Calculated properties

According to r2SCAN ΔSCF on r2SCAN+rVV10 geometries, an F atom (in ClF; bonded to Cl) of reacted ClF3 (split into ClF (on O) and 2 × F (on Hf)) on clean m-HfO2(001) (coverage 0.95 per nm²) (remark: its lab check passed, but had no case like this; the surface is metastable, as it has a lower form; other products may be lower; less sure, as electrons probably drifted into a level that the hole pulls down) has a binding energy E_b of the fluorine 1s level with respect to the vacuum level of the surface without adsorbates (calibrated to one measured line) of 689.88 eV.